Task: estimate the AM05 result for tetragonal GePbC (I4_1md) (remark: doubtful: the cell's symmetry or starting geometry may have kept it from a lower structure).
Answer: density of states within about 0.4 eV of the Fermi energy 0.444 states/eV per atom

Task: estimate the MVS result for monoclinic NiIrCr (P2_1/m).
Answer: density of states within about 0.4 eV of the Fermi energy 0.875 states/eV per atom

Task: estimate the HISS result for TiNb (Pmmn).
Answer: density of states within about 0.4 eV of the Fermi energy 1.203 states/eV per atom

Q: What does PBEsol+D3(BJ) give for orthorhombic BiInAu3Sb (Cmmm) ((1,1) superlattice)?
A: The density of states within about 0.4 eV of the Fermi energy is 0.462 states/eV per atom.